Calculated properties

At the r2SCAN+rVV10 level, monoclinic Ba2ZnSbN (P21/m, No. 11) shows a volume of 28 Å³ per atom.
According to DFT (r2SCAN), rhombohedral La6AsO12 (R-3, No. 148) has a volume of 16 Å³ per atom.